C on O's site with added H near the interface of amorphous Al2O3 on amorphous In3GaZn2O8, 2.3 Å into the amorphous In3GaZn2O8 from interface 1 by HSE06 hybrid DFT (remark: one site in one model; its depth differs with its charge; this method missed its lab check) => isotropic Zn-67 hyperfine coupling of the atom with the most spin (charge state +2) 243.0 MHz